Simulation summary

At the r2SCAN level, Pd3PtSi2 [I-42d] (remark: doubtful) shows a mixing enthalpy with respect to I4/mmm Pt2Si and I4/mmm Pd2Si of -15.58 meV atom⁻¹.